W8Cu3Bi4AgO32 (P-1)
functional: HSE06
theoretical band gap including spin-orbit coupling: 1.90 eV
calculated density: 7.95 g/cc
formation energy with respect to competing phases: 30 meV per atom

GePN3 (P2_1)
functional: the study of doping limits (r²SCAN, against HSE06's band edges)
p-type doping limit above the VBM: 2.09 eV

GaMg2AgTe4 (I-42m)
functional: r²SCAN+rVV10
rigidity modulus: 14 GPa
Young's modulus: 39 GPa

Bi2SbSe (R-3m), (11-23) surface plane
functional: r²SCAN+rVV10
remark: perhaps lowered by a distortion
surface energy: 0.30 J/m^2

AlZr3O (Cmcm), (0 0 1) surface plane
functional: r²SCAN+rVV10
surface energy: 2.12 J/m^2

NbCsN2 (Pbca)
functional: r2SCAN
formation energy per atom: -1.02 eV per atom

NbSc24Y7O48 (R-3)
functional: r2SCAN
remark: the magnetic order is undecided
site magnetic moment (max.): 0.91 Bohr magnetons
μ_0M_s: 0.02 T
E(lowest non-FM order) − E(FM): 0.0 meV per magnetic atom

Pd21Ge8 (I41/a)
functional: r2SCAN
K_0: 169 GPa

MoTa4As4 (I4/m)
functional: r2SCAN
calculated density: 11.32 g/cc
formation energy with respect to competing phases: -12 meV per atom
cohesive energy (E_coh): 6.01 eV per atom
density of states at the Fermi level: 0.30 per eV per atom

tetradymite-type Hf2PTe2, (0001) surface plane
functional: r²SCAN+D4
surface energy: 0.13 J/m^2

Lu2CSe (P6_3/mmc)
functional: HSE06
theoretical smallest direct gap: 1.10 eV
theoretical band gap including spin-orbit coupling: 0.19 eV

GaCd2CuSe4 (I-42m)
functional: r2SCAN
clamped-ion permittivity ε_∞ computed with the r2SCAN functional: 8.24

Cu2CdGeSeS3 (Cm)
functional: r2SCAN
cell volume per atom: 20.5 A^3/atom

Ag5Mg2Li2 (P-1), v_Mg^{0} center
functional: r2SCAN
vacancy-induced change in total magnetic moment: 0.00 Bohr magnetons

Ga2Cs2Sb2O7 (P-3m1)
functional: r2SCAN
formation energy per atom: -1.85 eV per atom

GaCoY (Pnma)
functional: r2SCAN
calculated density: 6.62 g/cc
formation energy with respect to competing phases: 52 meV per atom
cohesive energy (E_coh): 4.35 eV per atom
density of states at the Fermi level: 0.59 per eV per atom

Zn4Cd11SrSe16 (I-42m)
functional: r²SCAN+rVV10
rigidity modulus: 14 GPa
Young's modulus: 39 GPa

GeTe2 (P21/c)
functional: HSE06
theoretical band gap E_g: 1.25 eV
experiment: GeTe2 (phase not stated): optical gap 0.81 eV (film, annealed at 120 °C, partly crystallised, Tauc plot)

ZrCuSiAs-type MnLaAsO, Fe_i center
functional: r2SCAN
interstitial iron binding energy: -3.12 eV
lattice volume expansion due to a single iron interstitial: 14.3 Å³
change in total magnetic moment of the cell on adding one Fe atom: 2 Bohr magnetons

SnAg3Li3 (R3m)
functional: r²SCAN+rVV10
calculated density: 6.63 g/cc
formation energy with respect to competing phases: 67 meV per atom
cohesive energy (E_coh): 2.74 eV per atom
density of states at the Fermi level: 0.27 per eV per atom

Ti2AgSi2 (P4/mbm)
functional: r2SCAN
total magnetic moment per atom: 0.00 μB per atom

Ir7GaSr24O48 (P-1)
functional: r2SCAN
remark: the magnetic order is undecided
total magnetic moment per atom: 0.09 μB per atom

MoTl2F5 (C2/c)
functional: r²SCAN+U
calculated density: 6.88 g/cc
formation energy with respect to competing phases: -20 meV per atom

Al2Pd5Np (I4/mmm)
functional: r2SCAN
total magnetic moment per atom: 0.00 μB per atom

La4Ge2Bi (I-42d), (1 1 2) surface plane
functional: r²SCAN+rVV10
surface energy: 1.05 J/m^2

Ir2Mn (I4_1/amd)
functional: r2SCAN
K_0: 260 GPa

orthorhombic bismuth ferrite
functional: r2SCAN
formation energy per atom: -1.46 eV per atom

SrV3O7 (Pmmn)
functional: r²SCAN+U
site magnetic moment (max.): 0.71 Bohr magnetons
μ_0M_s: 0.00 T
E(lowest non-FM order) − E(FM): -3 meV per magnetic atom

V2Lu2O7 (C2/m)
functional: r²SCAN+rVV10
calculated density: 6.22 g/cc
formation energy with respect to competing phases: 67 meV per atom
cohesive energy (E_coh): 6.79 eV per atom

WLa3O7 (P2_1/m)
functional: r²SCAN+U
total magnetic moment per atom: 0.00 μB per atom

Mg3TiO8B2 (Pmc2_1)
functional: r2SCAN
cell volume per atom: 9.6 A^3/atom

Pt5CoFe2 (P4/mmm), v_Fe^{0} center
functional: r2SCAN
vacancy-induced change in total magnetic moment: -3.66 Bohr magnetons